Calculated properties

At the PET-MAD-S 1.6 (machine-learned potential) level, Ge3N4 (P31c) shows a volume of 12.4 Å³/atom. According to HSE06@PBE, rock-salt CsF (Fm-3m) (at a pressure of 1 GPa) has a theoretical band gap of 7.52 eV. As measured, CsF (Fm-3m) at ambient pressure has a band gap of 10.0 eV.